formula; symmetry; case; method; remark; result
InAlP2 (P-4m2) with Ge replacing 6.25% of the P atoms, i.e. 1.4×10²¹ Ge atoms per cm³; -; non-SOC calculation, ordered alloy host at its undoped r2SCAN lattice constants, periodic neutral impurity array; r²SCAN; not checked against measurements; hole–dopant scattering potential (rms matrix element × cell volume) for states 0.78 Å⁻¹ apart and 0.21 eV from the band edge 200 eV Å³
abstraction transition state of B(CH3)3(g) + Br(g) → B(CH2)(CH3)2(g) + HBr(g); -; doublet PES; ωB97X-D3(BJ); -; "r_C–H (breaking bond) 1.63 angstrom; MBO of the breaking C–H bond 0.24; forming Br–H bond length 1.51 angstrom; Mayer bond order between the bond-forming Br and H atoms 0.76"
corundum (Al2O3); -; bismuth incorporated on the aluminum sublattice, charge -1, spin 1/2, about C3 symmetry, nucleus: Al with 6 O at 1.85 to 2.00 Å, 4.65 Å from the atom with the most spin, mean of 3 alike; DD-PBE0 on HSE06 geometries; -; "aluminum-27 nuclear quadrupole coupling eQV_zz/h 2.78 MHz; site spin magnetisation (Voronoi-cell integration) 0.003 electrons"
aqueous conversion of [Zr(C6H12NO3)(OH)(H2O)] (octahedral, singlet, ligand bound by 3 alcohol O and 1 amine N) to [Zr(C6H13NO3)(OH)2] (octahedral, singlet, ligand bound by 2 alcohol O, 1 alcohol OH and 1 amine N, protonated at coordinated alcohol O); -; "balanced by liquid water; ligand, in any protonation state: triethanolamine"; ωB97M-V/SMD//B3LYP-D4 with 12 explicit outer waters and a learned potential's vibrations; "not checked against measurements; unsure by about 10 kJ/mol"; standard ΔG at 25 °C 7.0 kJ mol⁻¹
monoclinic HfO2(-111) hydroxylated to 2.3 terminal OH/nm² and 2.3 bridging OH/nm²; -; reaction O-H* + GaMe3 → O-GaMe2* + CH4 (first ligand exchange), slab area 1.31 nm² per cell; transition-state theory on rev-vdW-DF2//r2SCAN+rVV10; "r2SCAN+rVV10 missed its lab check on barriers; other bonds change too"; log10 surface reaction rate constant (s⁻¹, from the adsorbed state, 400 °C) 9.8
pyridine adsorbed on amorphous Ta2O5 with 4.7 OH per nm²; -; adsorbed without dissociation, 0.79/nm²; r2SCAN+rVV10; "distant slab atoms move, so it may depend on the cell's size; one small patch, and a learned potential made the glass; the surface is metastable, as it has a lower form"; "surface deformation energy 0.52 eV; adsorbate distortion energy 0.03 eV; interaction energy of the deformed adsorbate and surface -2.04 eV; dispersion component of the adsorption energy from the nonlocal correlation functional -0.46 eV"
α-cristobalite SiO2(101) with 4.9 single silanols per nm²; -; "reaction O-Sn(NMe2)2(OH)* + H2O → O-Sn(NMe2)(OH)2* + HNMe2 (co-reactant's ligand exchange; following O-H* + Sn(NMe2)4 → O-Sn(NMe2)3* + HNMe2 and then O-Sn(NMe2)3* + H2O → O-Sn(NMe2)2(OH)* + HNMe2; the grafted Sn is bonded to one O of the surface), 1.63 nm² cell"; HSE06-D3(BJ)//r2SCAN+rVV10; -; lowest unoccupied energy level of the product slab with respect to vacuum, without any gaseous by-product -2.09 eV
W(PF3)3⁻ formation through loss of neutral PF3 in DEA to gaseous W(PF3)4; -; -; ωB97M-V//ωB97X-D3(BJ); not checked against measurements; thermodynamic threshold energy at 0 K -0.43 eV
rhombohedral BaO3Ti; -; sodium incorporated on the titanium sublattice, growth conditions chosen to minimise the dopant's formation energy, chemical potentials of -1.9 eV (Na) and -8.9 eV (Ti) referenced to the elements; r2SCAN with HSE06 band edges; not checked against measurements; "defect formation energy of the 0 charge state for E_F at the valence band edge 3.92 eV; defect formation energy of the -1 charge state for E_F at the valence band edge 4.18 eV; defect formation energy of the -3 charge state for E_F at the valence band edge 5.88 eV; defect formation energy with E_F halfway between the VBM and CBM -0.06 eV"
tetragonal (P42/nmc) Hf0.5Zr0.5O2; -; clamped to the polar phase's (011) plane at -3% biaxial strain, in its own lowest orientation, one quasi-random Hf16Zr16O64 cell; HSE06 on r2SCAN+rVV10 geometries; "not checked against measurements; the tetragonal cell is distorted, and is tetragonal only on average"; "highest occupied energy level vs. that of the ferroelectric Pca2_1 film, aligned on the anions -0.23 eV; lowest unoccupied level relative to that of the polar Pca21 film, aligned at the anions 0.01 eV"
gaseous As(NH2)(OtBu)2; -; name: aminobis(tert-butoxy)arsine; ωB97M-V//ωB97X-D3(BJ); "not checked against measurements; the ion is at best metastable"; "adiabatic electron affinity (AEA) -0.16 eV; vertical detachment energy of the anion 1.76 eV"
Sr-Ge co-doped h-BN-like AlN (12.5% Sr, 12.5% Ge of cation sites), constrained to be planar; -; σ = 0, single SQS configuration, Al36Sr6Ge6N48; GGA-PBEsol; not checked against measurements; ΔE vs. wurtzite (B4) 290.6 meV per formula unit
polar orthorhombic (Pca21) Hf0.5Zr0.5O2 with Al on 3.12% of the cation sites and P on 3.12% of the cation sites; -; σ = 0, single SQS configuration, Hf15Zr15AlPO64; HSE; -; "average clamped static dielectric constant 24.4; static k value along the long a-axis at fixed strain 19.0; static dielectric constant along b at fixed strain 26.0; static dielectric constant along the polar c axis at fixed strain 28.3"
initially unpassivated palladium (111) surface with oxygen adsorbed to an areal density of 22.9 atoms/nm²; -; reaction O(g) → O(surface), 0.79 nm^2 surface supercell; rev-vdW-DF2//r2SCAN+rVV10; "r2SCAN+rVV10 missed its lab check; a rebuilt layer, which a real surface needn't reach; its electronic state is in doubt; r2SCAN+rVV10's magnetism here may be an artefact"; average ΔE of reaction over the coverage range from zero to the present coverage -3.87 eV
SiFI2(ads) on CoSi2(110) with Co/Si termination; -; -; rev-vdW-DF2; this method missed its lab check; formation energy referenced to gas-phase HF, SiH4, HI and H2 -4.21 eV
h-BN; P63/mmc; C on B's site next to a vacancy of N, at the measured lattice, charge +1, spin 1/2, about C2v symmetry, nucleus: B with 3 N at 1.42 to 1.44 Å, 4.59 Å from the atom with the most spin; r2SCAN on HSE06 geometries; in a test radical the isotropic part was over 25% off the all-electron value; "isotropic ¹¹B hyperfine coupling constant 7.91 MHz; ¹¹B anisotropic hyperfine constant b (A∥ = a + 2b) 1.01 MHz"
a shorted capacitor of polar (Pca21) Hf0.5Zr0.5O2 (111) between Rh(111) electrodes; -; 6 cation planes thick, ordered alloy, fcc Rh strained to fit the film, abrupt single-domain model, polarization counted from cubic fluorite, polarized from bottom to top, with one O vacancy just under cation plane 6 from the bottom (by its place in the cubic fluorite), on a site that is fourfold in the bulk, one per 45 Å², neutral cell; r2SCAN+rVV10; "not checked against measurements; includes a slide or shear of the stack"; uncorrected vacancy formation energy referenced to O2 at 0 K 5.64 eV
zinc blende AlAs; -; complex formed by oxygen incorporated on the arsenic sublattice and an aluminum vacancy defect, lowest-energy configuration for each charge state; r²SCAN; "the spin is unsure; not checked against measurements"; "trap level E_t − E_v (-/0) 0.54 eV; pressure dependence of the (0/-1) level above E_V, d(E_T − E_V)/dP -13 meV/GPa; pressure coefficient of the depth of the (0/-1) charge transition level below the conduction band edge -7 meV/GPa"
Si-rich a-SiN:H with 13 at.% H (Si52N56H16 model); -; one Ar atom, guest in the most stable position of one cell, its centre 2.57 Å from the nearest atom of the empty glass, nearest guest–host pair Ar–H at 2.66 Å; rev-vdW-DF2 on r2SCAN+rVV10 geometries; "not checked against measurements; the glass is a bond-switching model"; incorporation energy E_inc (free-gas reference, negative means bound) -0.15 eV
Ga-for-Ti substitution in amorphous TiSi; -; mean across local environments, one per site; PBEsol on r2SCAN geometries; "not checked against measurements; a learned potential made the glass; some hops end in hardly any well; some hops differ from the host atom's; only 2 sites gave a value; sites were chosen for an easy hop of the host's atom"; relative activation energy for vacancy hopping vs Ti (barrier difference less binding) -0.54 eV
ordered In0.5Ga0.5As; -; Ga recoil, CuAu-ordered zinc blende, 4 As nearest neighbours, 144-atom supercell at 0 K, recoil along [-0.75 1 0.93], 65° from the nearest bond direction, impact parameter 2.0 Å to the In atom 3.6 Å ahead, single trajectory, 8.29 eV recoil energy; PBEsol on r2SCAN geometries; not checked against measurements; excess energy of the relaxed damaged cell over the undamaged cell 3.92 eV
OsSi; Pm-3m, No. 221; freestanding [111]-oriented nanowire, 0.87 nm in diameter,, 24-atom Os12Si12 repeat unit, competing spin configuration, largest moment 0.1 μB, sum of moments 0.96 μB; r²SCAN; -; ΔE per 24-atom cell with respect to the non-spin-polarized state -0.007 eV
GaInO4Zn; P2/m, No. 10; complex formed by antisite zinc on the gallium sublattice and a gallium vacancy defect, cation-ordered structure, total magnetic moment 0 μB for q = -2 and 1 μB for q = -3, metastable configuration at q = -2; HSE; "one charge is never the lowest (negative U); may be a broken-symmetry spin state; the pair isn't bound at some charges; such values missed their lab check"; "Franck–Condon relaxation energy in charge state -2 after a vertical transition from charge state -3 0.74 eV; dimensionless Huang–Rhys coupling constant S for the defect relaxing in charge state -2 from its charge -3 geometry 26; effective phonon energy at charge -2, -2/-3 configuration coordinate 21 meV; Franck–Condon relaxation energy in charge state -3 after a vertical transition from charge state -2 1.25 eV; dimensionless Huang–Rhys coupling constant S for the defect relaxing in charge state -3 from its charge -2 geometry 49; effective phonon energy at charge -3, -2/-3 configuration coordinate 22 meV"
reaction ScCp3* → Sc(cyclo[CCHCHCHCH])Cp2* + H* on Al/Sc-terminated Al3Sc(111) precovered with 15.3 Al per nm²; -; cell cross-section 2.03 nm^2; r2SCAN+rVV10//rev-vdW-DF2; "the same calculation in rev-vdW-DF2 missed its lab check on clean surfaces' barriers; the barrier may be too high, as the path starts above the reactants' lowest state; the surface itself rearranges; a lower path, on which other bonds change too, may exist; the barrier may be too low, as DFT didn't follow the whole path"; "apparent activation barrier, referenced to the gas-phase reactant 0.05 eV; transition-state energy relative to that on the clean surface, both referenced to the gas phase 0.43 eV"
H-decorated O vacancy near the SiO2/Si(001) interface in model 3; -; 0.3 Å from interface 1 on the Si side; HSE; "one site in one model; not checked against measurements"; "binding energy (positive = bound) relative to interstitial H located 8.3 Å into the Si, with the Fermi level at the Si valence band maximum 1.13 eV; energy gained on trapping H from an interstitial site 8.3 Å deep in the Si with E_F at Si midgap 1.13 eV; energy gained on trapping H from an interstitial site 8.3 Å deep in the Si with E_F at the bottom of the Si conduction band 1.10 eV"
bare GaAs(110); -; Xe atom (no bond to the surface) of reacted XeF2 (split into Xe (with no bond to the surface), F (on Ga) and F (on As)), coverage 0.74 per nm²; PBEsol ΔSCF on r2SCAN+rVV10 geometries; "not checked against measurements; other products may be lower"; XPS chemical shift of Xe 3d5/2 vs. Xe bonded to 2 F in XeF2(g) -4.39 eV
P-site-doped AlP (F-43m) with 3.8×10²⁰ Te atoms per cm³ (1.56% of that sublattice); -; periodic charge-neutral doping, pristine r2SCAN lattice constants, SOC not included; TASK on r2SCAN geometries; the same calculation in HSE06 missed its lab check; calculated shift in bandgap energy from the undoped to the doped crystal (host-like band edges) -0.035 eV
the aqueous cleavage of the Al-O bond of Al(OH)2(H2O)-OSi(OH)3 (a cluster model of a silicate of Al) by OH⁻; -; 3 further explicit waters, etchant at 1 mol/L, hydrolysis; r2SCAN-D4/SMD//B3LYP-D4; "this method missed its lab check; the change with temperature is unreliable; the metal has fewer neighbors than in many solids, so may react far more easily than its film; the metal may hold too few waters; ωB97M-V's barriers on metals are below measured ones; forms with a further bridge, which can be much lower, were left out"; log10(k_Eyring/s⁻¹) per bond at 80 °C with 1 mol/L etchant 4.8
extra O atom at an interstitial site near the amorphous Al2O3/amorphous In3GaZn2O8 interface; -; d = 7.3 Å from interface 2 (a-In3GaZn2O8 side), In_1O_1Zn_1 neighbour shell at q = +2, In_2Zn_2 at q = -2; HSE; "one site in one model; the glass itself may hold the carrier; this method missed its lab check; includes rebonding"; ΔQ between the relaxed geometries of charge states 0 and -2 14.5 amu^½ Å
Ru(0001) (clean surface); -; "surface Ru atom (bonded to 9 Ru, and to W of the adsorbate; level with the adsorbate-free surface's top heavy atom) beside the adsorbed product of the step W(CO)6 → W(CO)5* + CO*, adsorption density 0.99 nm⁻²"; RPBE ΔSCF on r2SCAN+rVV10 geometries; "its lab check passed, but had no case like this; the product may have lower forms"; "E_B(Ru 3d5/2) (E_F = 0, calibrated to one experimental line) 279.67 eV; Ru 3d5/2 binding energy shift relative to the substrate peak -0.32 eV"
w-AlN; -; complex formed by lithium incorporated on the aluminum sublattice and titanium incorporated on the aluminum sublattice, charge +1, spin 1, about C1 symmetry, nucleus: Ti with 4 N at 1.84 to 1.94 Å, part of the defect, 5.0 Å from the atom with the most spin; HSE; the ground state is unsure; "site spin magnetisation (Voronoi-cell integration) 0.001 electrons; integrated d spin density inside the atomic PAW sphere 0.001 electrons"
Zr(CH3C(CH2)CH3)F3* -> ZrF3* + CH3C(CH2)CH3* on D023-ZrAl3(110), Al terminated; -; -; harmonic transition-state theory on RPBE//rev-vdW-DF2; -; "log10 k_fwd (s⁻¹) at 200 °C -1.1; log10 k_fwd (s⁻¹) at 300 °C 1.4; log10 k_fwd (s⁻¹) at 400 °C 3.1; base-10 logarithm of the per-site reverse rate constant in s⁻¹ at 300 °C and unit coverages 4.7"